Crystal, Space group, Case, Functional, Strain energy [meV atom⁻¹], Uniaxial tensile stress (negative in compression) [GPa]
RhSbS, #31, under uniaxial strain of +1.5% in the [100] direction, r²SCAN, 1.772, 2.066